| Crystal | Space group | Method | Result |
|---|---|---|---|
| Sc2Pd2GaAl3 | Cm | r2SCAN | hyperbolic bandwidth 0.00 eV; mean interband ε″ (800–2500 nm) 31 |
| MgZrPd2Zn2 | P-3m1 | r2SCAN | computed electronic band gap 0.00 eV |